Simulation summary

1. cubic Ca$_{4}$Bi$_{3}$ (I$\bar{4}$3d): r2SCAN+rVV10 principal component of the electric field gradient at the calcium site -0.51 ×10²¹ V/m², electric field gradient asymmetry η at the calcium nucleus 0.00, Ca quadrupolar coupling magnitude 0.506 MHz, highest NQR transition frequency for Ca 0.109 MHz, principal component of the electric field gradient at the bismuth site 11.7 ×10²¹ V/m², electric field gradient asymmetry η at the bismuth nucleus 0.00